r²SCAN predicts that indium diffusing by the vacancy mechanism in niobium(III) nitride (P-6m2) (on Nb's site, paired with a vacancy of Nb) has a QTAIM (Bader) net atomic charge of In at the saddle point of 1.34 e, a magnetic moment of In at the transition state of 0 μB, a relaxation volume ΔV_rel at the transition state of 1.6 Å³, a nearest indium-nitrogen distance at the transition state of 2.28 angstrom and a nearest indium-niobium distance at the transition state of 2.87 angstrom.
r²SCAN on r²SCAN+rVV10 geometries gives an In atom (in CH2In; bonded to C, and to 2 O of the surface) of the adsorbed product of the step O-InMe2* → O-In(CH2)* + CH4 (earlier: InMe3 binds at O-H and loses Me as CH4) on (101) surface of α-cristobalite SiO2 with a single-silanol density of 4.9 nm⁻² (coverage 0.61 per nm²) (remark: the product may have lower forms) an atoms-in-molecules (AIM) charge on In in the ground state of 1.23 e, a Bader charge on core-ionised In, counting the hole's positive charge of 1.67 e and an adsorbate's uptake of Bader electrons in response to core ionisation (overstates the charge transfer) of 0.25.
r²SCAN gives an extra In atom in amorphous La2Si2O7 (charge +3, mean over cells' lowest sites) (remark: a learned potential made the glass) a net atomic charge of In from Bader analysis of 2.01 e and a total spin moment of the cell of 0.0 μB.
r²SCAN gives an In_Ge-Si_Ge pair in germanium-I (at the measured lattice, charge -1, atom: In with 1 Si at 2.52 Å and 3 Ge at 2.56 Å, part of the defect) a QTAIM atomic charge of In in the ground state of 0.35 e.
r²SCAN gives a single interstitial In atom in a-Ni60Nb40 (relaxed from the largest voids, mean over sites) (remark: a learned potential made the glass) a Bader charge of In at the transition state of the easiest hop of 0.08 e, a Bader volume of In at the saddle point of the lowest-barrier hop of 16.8 Å³, a magnetic moment of In at the easiest hop's saddle of 0 μB and a distance from In to its nearest atom at the easiest hop's saddle of 2.44 angstrom.
r²SCAN predicts that diffusion of interstitial indium in nickel disilicide (Fm-3m) has a QTAIM (Bader) net atomic charge of In at the saddle point of 0.54 e, a magnetic moment of In at the transition state of 0 μB, a relaxation volume ΔV_rel at the transition state of 34.5 Å³, a nearest indium-nickel distance at the transition state of 2.41 angstrom and a nearest indium-silicon distance at the transition state of 2.52 angstrom.
r²SCAN predicts that the point defect Ir_Ga in CuAu-I ordered In0.5Ga0.5As (P-4m2) (In and Ga in alternate (001) planes (the real alloy is mostly random), charge +2, atom: In with 4 As at 2.61 to 2.70 Å, 4.2 Å from the defect) has a QTAIM atomic charge of In in the ground state of 0.69 e and a Bader charge difference Δq of In (defective minus pristine crystal) of -0.02 e.
r²SCAN gives amorphous ZrB2 with one Zr atom replaced by In (mean over sites) (remark: a learned potential made the glass) a net atomic charge of In from Bader analysis of 0.50 e, an In Bader volume of 17.1 Å³, an atomic magnetic moment of In of 0 μB and a shortest In–X distance (X = any atom) of 2.42 angstrom.